Simulation summary

Task: estimate the r2SCAN result for an O atom (bonded to 1 In, 1 Ga and 1 Zn; 2.47 Å from the defect) at an O vacancy holding one H (charge -1; as H on metal; the missing O was bonded to 1 In, 1 Ga and 2 Zn; nearest metals Ga at 1.7 Å, Zn at 1.9 Å, In at 2.4 Å, Zn at 2.5 Å and Ga at 3.5 Å) in amorphous InGaZnO4 (cooled at 3 K/ps) (remark: not checked against measurements; a learned potential made the glass; it may ionize in a larger cell; metals trap two of the electrons, and in HSE06 such forms are almost never as stable as charge +1; without the cell's charged background, about 0.2 eV higher per unit of positive charge; with the core hole its sign may differ).
Answer: initial-state O 1s core-level binding energy shift relative to the O average in the defect-free film 0.36 eV and ΔEB(O 1s, initial state) with respect to the same site in the defect-free cell 0.06 eV